Calculated properties

compound  space group  case  measured  functional  remark  result
tetragonal CoSnF₆  I4/m  spins antiparallel between neighbouring (101) planes  -  PBEsol  -  magnetization M 0.00 Bohr magnetons per atom
CaMg5As4  P-3m1  -  -  HSE06  -  m_e* 0.33 m_0
CoCu4In  F-43m  +1.6% biaxial strain in the (001) plane, other dimensions held  -  PBEsol  -  near-Fermi-level density of states (DOS, window half-width ≈ 0.2 eV) 0.854 states/eV per atom; spin polarization around the Fermi energy -54.77 %; maximum atom-resolved spin moment 1.183 μB; strain-induced change in total energy 4.886 meV atom⁻¹; ⟨σ_∥⟩ (tension positive) 4.605 GPa
monoclinic ZrTa₃C₄  C2/m  uniaxial [100] strain of +0.8%  -  vdW-DF-cx  -  calculated bandgap 0.00 eV
monoclinic Ag₃RuF₇  Cm  -  -  r²SCAN  doubtful: it includes the strain energy of another functional's geometry  enthalpy of formation -1.54 eV/atom
ordered SnSe₀.₇₅Te₀.₂₅  -  sheet, +0.75% equibiaxial in-plane strain  -  GW (G0W0 from r2SCAN)  -  calculated bandgap 2.13 eV
tetragonal In₂AlSe₄  P4̄2c  -  -  r²SCAN  -  near-Fermi-level density of states (DOS, window half-width ≈ 0.4 eV) 0.329 states/eV per atom; energy difference ΔE with respect to the I4̄2m ordered configuration 33.91 meV atom⁻¹
Ga6N3As2Sb  Cm  -  -  PBEsol  -  near-Fermi-level density of states (DOS, window half-width ≈ 0.4 eV) 0.090 states/eV per atom
tetragonal NbRu₂Al  P4/mmm  biaxial ε_∥ = -1%, (100) plane  -  PBEsol  -  near-Fermi-level density of states (DOS, window half-width ≈ 0.2 eV) 0.313 states/eV per atom; ⟨v_F⟩ 4.447 10⁵ m/s; strain-induced change in total energy 4.320 meV atom⁻¹; ⟨σ_∥⟩ (tension positive) -4.505 GPa
rock-salt BaO  Fm-3m  +3% shear strain between [001] and [110]  unstrained BaO (NaCl type, Fm-3m): smallest direct gap = 3.98 eV (single crystal, 2 K, direct gap at X point)  PBEsol  -  calculated smallest direct gap 1.883 eV
trigonal Lu₃PBi₂  P3̄m1  biaxial ε_∥ = -2.25%, (0001) plane  -  LDA  -  calculated bandgap 0.00 eV
tetragonal Cs₃GaF₆  I4/mmm  -  -  LDA  -  calculated bandgap 5.50 eV
monoclinic Ca₂Sb₂O₇  P2₁  -  -  PBEsol  without LO-TO splitting  top zone-centre optical mode 757 1/cm
Ag3BrI2  Imm2  -  -  TASK  -  calculated smallest direct gap 2.737 eV
hexagonal Ti₃N  P6₃22  -  -  r²SCAN  doubtful: the average over energy may be far from the value at the Fermi level itself, and can even change the other way  near-Fermi-level density of states (DOS, window half-width ≈ 0.2 eV) 0.476 states/eV per atom
Cd2Sn4Se5Te  P3m1  -  -  PET-OMAD-S (machine-learned potential)  -  shear modulus (VRH average) 20.39 GPa; VRH-averaged elastic modulus E 54.37 GPa; elastic tensor component C11 81.17 GPa; elastic tensor component C12 40.81 GPa; elastic tensor component C13 43.29 GPa; elastic tensor component C33 71.96 GPa